hexagonal GaN, (S_{N} + Va_{Ga}) complex, Cs geometry, charge q = -2 by PBEsol at r2SCAN's lattice → mean distance from S to 3 Ga neighbours (for the defect's S) 2.255 Å
H-terminated Si(110) (apart from the reaction site), band of the umbrella of CH3 bonded to Ga (2 modes per cell) at the reacting site after the step Ga(CH3)3(g) → Ga(CH3)2* + CH3* (at two bonded surface atoms (bare Si and bare Si)), cell area 1.3 nm² by rev-vdW-DF2 (remark: not checked against measurements; the product may have lower forms) → infrared intensity (per cell, field normal to the surface) 1.1 km/mol